Computed values

monoclinic HfO$_{2}$ (P2$_{1}$/c, No. 14), palladium-on-hafnium substitution, charge -1, spin 1/2, about C1 symmetry, nucleus: O with 3 Hf at 2.07 to 2.18 Å and 1 Pd at 2.24 Å, 2.24 Å from the atom with the most spin; r²SCAN on HSE06 geometries; ¹⁷O quadrupole coupling constant: -2.12 MHz; spin density integrated over the atom's Voronoi cell: 0.106 electrons
sapphire (Al$_{2}$O$_{3}$), nitrogen-on-oxygen substitution complexed with a copper interstitial, charge -1, spin 1/2, about C1 symmetry, nucleus: O with 4 Al at 1.85 to 2.08 Å, 2.08 Å from the atom with the most spin; hybrid DFT (HSE06) (remark: this charge is never the stable one; the sign means little, as η is near 1); ¹⁷O quadrupole coupling constant: 2.63 MHz; quadrupole asymmetry parameter: 0.99